Computed values

Within r²SCAN with HSE06's shift, a-(In2O3)0.575(SiO2)0.189(SnO2)0.157(HfO2)0.079 (remark: a learned potential made the glass) is found to have a n(633 nm) of 2.027.
a-Zr0.38La0.26Si0.2Hf0.16O0.748N0.748 was studied in r²SCAN+rVV10 (remark: a learned potential made the glass), where its mass density ρ_m equals 6.100 g cm⁻³, its elastic modulus equals 120 GPa, its mean coordination of the cations equals 5.71, its bond length (mean) equals 2.222 Å and its energy of formation equals -2.54 eV atom⁻¹.
Within r2SCAN, amorphous Sb19Ge16S43Te22 (remark: a learned potential made the glass) is found to have a static relative permittivity of 16.9.
amorphous Al31Ta26Hf23La20 oxide was studied in r²SCAN+rVV10 (remark: a learned potential made the glass), where its mass density ρ_m equals 6.775 g cm⁻³, its elastic modulus equals 102 GPa, its mean coordination of the cations equals 5.79, its bond length (mean) equals 2.106 Å and its energy of formation equals -3.41 eV atom⁻¹.
amorphous Sb24Ge11Te40S25 was studied in r2SCAN (remark: a learned potential made the glass), where its static relative permittivity equals 26.4.
amorphous Ge48As14Te30Se8 was studied in r²SCAN+rVV10 (remark: a learned potential made the glass), where its mass density ρ_m equals 5.301 g cm⁻³, its elastic modulus equals 33.7 GPa, its mean coordination number equals 3.12, its bond length (mean) equals 2.594 Å and its energy of formation equals 0.0548 eV atom⁻¹.
Within r²SCAN with HSE06's shift, a-Ge35Te46Se19 (remark: a learned potential made the glass; this method failed a lab check: Tauc gap, between like materials) is found to have a calculated Tauc gap of 0.612 eV.
amorphous Zr77Ta16Ba7 oxide was studied in r²SCAN+rVV10 (remark: a learned potential made the glass), where its mass density ρ_m equals 5.879 g cm⁻³, its elastic modulus equals 117 GPa, its mean coordination of the cations equals 6.50, its bond length (mean) equals 2.178 Å and its energy of formation equals -3.54 eV atom⁻¹.
Within r²SCAN with HSE06's shift, a-Si13Te37Se50 (remark: a learned potential made the glass; this method failed a lab check: Tauc gap, between like materials) is found to have a calculated Tauc gap of 0.919 eV.
Within r²SCAN with HSE06's shift, a-Ag20Si22Te58 (remark: a learned potential made the glass) is found to have a n(1550 nm) of 4.099.
Within r²SCAN with HSE06's shift, a-(TiO2)0.837(La2O3)0.163 (remark: a learned potential made the glass) is found to have a calculated Tauc gap of 4.27 eV and a n(633 nm) of 2.281.
amorphous Fe83P17 alloy was studied in r2SCAN (remark: a learned potential made the glass), where its mass density ρ_m equals 7.198 g cm⁻³, its mean coordination number equals 12.4, its bond length (mean) equals 2.573 Å and its energy of formation equals -0.0738 eV atom⁻¹.
Within HSE06, a-Ge30Te70 (at.%) (remark: a learned potential made the glass) is found to have a calculated band gap excluding tail states of 1.17 eV.
Within r²SCAN+rVV10, a-(HfO2)0.63(ZrO2)0.3(MgO)0.07 (remark: a learned potential made the glass) is found to have a mass density ρ_m of 7.860 g cm⁻³, an elastic modulus of 140 GPa, a mean coordination of the cations of 6.24, a bond length (mean) of 2.104 Å and an energy of formation of -3.66 eV atom⁻¹.
Within r²SCAN+rVV10, amorphous Sr47Zr38Hf15 oxide (remark: a learned potential made the glass) is found to have a mass density ρ_m of 5.434 g cm⁻³, an elastic modulus of 77.8 GPa, a mean coordination of the cations of 6.13, a bond length (mean) of 2.329 Å and an energy of formation of -3.49 eV atom⁻¹.
a-In13Ge26Te61 was studied in r²SCAN with HSE06's shift (remark: a learned potential made the glass; this method failed a lab check: Tauc gap, between like materials), where its calculated Tauc gap equals 0.590 eV.
a-Ge35Se65 was studied in r2SCAN (remark: a learned potential made the glass), where its static relative permittivity equals 8.97.
a-Ge44Te24S32 was studied in r2SCAN (remark: a learned potential made the glass), where its static relative permittivity equals 19.8.
amorphous Si oxynitride with 33% N was studied in r2SCAN (remark: a learned potential made the glass), where its static relative permittivity equals 5.07.
a-Si0.67Al0.33O0.631N0.803 was studied in r2SCAN (remark: a learned potential made the glass), where its static relative permittivity equals 7.94.
a-ZrO0.8N0.8 was studied in r2SCAN (remark: a learned potential made the glass), where its static relative permittivity equals 27.4.
Within r2SCAN, a-(ZnO)0.621(In2O3)0.276(Ga2O3)0.103 (remark: a learned potential made the glass) is found to have a static relative permittivity of 13.7.
Within r²SCAN+rVV10, a-Ge5Si43Se45S7 (remark: a learned potential made the glass) is found to have a mass density ρ_m of 3.247 g cm⁻³, an elastic modulus of 27.7 GPa, a mean coordination number of 2.96, a bond length (mean) of 2.318 Å and an energy of formation of -0.264 eV atom⁻¹.
a-In16Ge22Te62 was studied in r²SCAN with HSE06's shift (remark: a learned potential made the glass), where its n(1550 nm) equals 4.201.